Simulation summary

Q: What does r2SCAN+rVV10 give for Mg8Hg3TcTe12 (space group P1)?
A: The mean atomic volume is 33.7 A^3/atom.

Task: estimate the r²SCAN result for Si15C17 (space group P-42m).
Answer: mean atomic volume 10.0 A^3/atom

Task: estimate the r²SCAN result for Ti2BiO (space group Cmcm).
Answer: mean atomic volume 19.4 A^3/atom

Q: What does r²SCAN give for Sr4In2N (space group I41/amd)?
A: The mean atomic volume is 30.0 A^3/atom.

Q: What does r²SCAN give for Ba2Pt (space group P42/mnm)?
A: The mean atomic volume is 43.7 A^3/atom.

Q: What does r2SCAN+rVV10 give for RbCuZrTeSe2 (space group Cmcm)?
A: The mean atomic volume is 27.6 A^3/atom.

Q: What does r²SCAN give for Ru16B16H (space group P-6m2) (spin polarisation off)?
A: The mean atomic volume is 9.8 A^3/atom.

Q: What does r2SCAN+rVV10 give for BaBe2Sb2 (space group P-3m1)?
A: The mean atomic volume is 25.2 A^3/atom.

Task: estimate the r²SCAN result for La17GdO24Cl6 (space group P1).
Answer: mean atomic volume 20.0 A^3/atom

Task: estimate the r²SCAN result for chalcopyrite CuBS2.
Answer: mean atomic volume 14.1 A^3/atom

Task: estimate the r²SCAN result for SrLaTl2 (space group P4/mmm).
Answer: mean atomic volume 32.4 A^3/atom

Task: estimate the r²SCAN result for Mn2FeGe3 (space group Cmmm).
Answer: mean atomic volume 14.9 A^3/atom